DFT results

r²SCAN predicts that TiRuZnSi (space group F-43m) has a calculated Eg of 0.44 eV.
r2SCAN+rVV10 gives Ba2In4AsP3 (space group P3m1) a mean atomic volume of 28.2 Å³/atom.
strained cells' levels (r2SCAN, without spin-orbit coupling) predicts that Cs2ZnO2 (space group Ibam) (temperature: 900, bands: hse06, carriers: electrons, doping: 19) has a deformation potential constant E1 for electrons of 5.2 eV.
r²SCAN gives monoclinic LiVO3 (space group C2/c) a ρ of 3.02 g/cm^3, an energy relative to competing phases of -4 meV/atom and a cohesive energy of 5.47 eV/atom. Experimentally, it has a density of 3.005 g/cm³ (single crystal, Archimedes).
r²SCAN gives Sc8O7 (space group P-3m1) a formation energy of -2.92 eV/atom.
r²SCAN predicts that the Y2Te3S2 (0 1 0) surface (space group Cmcm) has a surface energy per unit area of 0.05 J/m^2.
r2SCAN+U gives Pt2TiO6 (space group Pbcn) a bulk modulus of 240 GPa.
Boltzmann equation in PET-MAD, on a structure that the potential relaxed and DFT didn't predicts that CaHf4TiCo4PtSb6 (space group P3m1) (temperature: 300) has a κC/(κP + κC) at 300 K (phonon BTE, ML potential) of 2.44 %, a relative contribution of four-phonon processes to the scattering of heat-carrying modes at 300 K, from the Boltzmann transport equation with a machine-learned potential of 3.2 %, a phonon mean free path at 50% cumulative lattice thermal conductivity at 300 K (BTE, machine-learning potential) of 44.2 nm, a phonon thermal conductivity along a at 300 K from the BTE with MLIP force constants of 6.63 W/mK, a lattice thermal conductivity along the b axis at 300 K from the Boltzmann transport equation with a machine-learning potential of 6.63 W/mK and a c-axis phonon thermal conductivity κph at T = 300 K (Boltzmann transport equation, MLFF) of 2.40 W/mK.